Simulation summary

formula, case, functional, remark, on-site force constant of Sr (softest direction) [eV/Å²], on-site force constant of Sr (intermediate direction) [eV/Å²], on-site force constant of Sr (stiffest direction) [eV/Å²]
elemental silicon-I, "substitutional Sr (SrSi), defect charge +1, 1 unpaired spin, with off-site relaxation of Sr", DFT-PBEsol, "rough, as its spin state depends on the k-points; rough, as an atom is too loosely held to be harmonic; rough, as it relaxed to another structure than r2SCAN's; that move may be an artifact of one k-point; sensitive to a small gap between the defect's levels", 2.3, 3.7, 7.8